Simulation summary

Calculations on WSeS (tungsten sulfide selenide) in P-6m2 (-2.25% uniaxial strain along [11-20], other dimensions held) with PBE+D3(BJ) (remark: doubtful) yield a CBM effective mass of 0.53 m₀.